Calculated properties

Calculations on a free-standing 2D crystal of tin platinum sulfide (Sn2PtS6) (No. 12) (1 ML) with optB88-vdW yield an electron affinity of 5.06 eV.
With hybrid DFT (HSE06), we obtain for S substituting for Cl in a sheet of WO2Cl2 (25% S) (remark: doubtful) a calculated widest gap near the Fermi level of 1.315 eV.
Calculations on a N substitutional on O (site 1 of 8) in ordered Mg0.75Zn0.25O (No. 160) (with 4.17% nitrogen) with MS-PBEl yield a net spin moment of the cell of 1 μB and a largest spin moment on one atom of 0.386 μB.
With hybrid DFT (HSE06), we obtain for a (11-20) slab of barium gold tin arsenide (Ba2Au2SnAs) (No. 187) (t_film = 9.2 Å) (remark: doubtful: it includes the strain energy of another functional's geometry) a surface energy of 0.64 J/m².